Calculated properties

- Li2O in Fm-3m, (111) surface, 16.0 Å film: GGA-PBEsol ionization energy 3.98 eV
- SnSiGe2 in P3m1: GGA-PBEsol density of states within about 0.4 eV of the Fermi level 0.120 states/eV per atom, energy of mixing from SnSi3 and SnGe3 in the P3m1 structure 6.656 meV/atom
- HfSiC<sub>2</sub> in R3m, neutral Si antisite on the Hf site (Si<sub>Hf</sub>), calculated in a cell of 28 atoms: HSE06@PBE computed widest gap near the Fermi level 2.139 eV, computed gap between filled and empty levels 2.139 eV
- MgZnO2 in R-3m: PBEsol+D3(BJ) computed band gap 2.81 eV; vs observed: Mg0.5Zn0.5O (alloy): band gap 4.5 eV (film, metastable solid solution)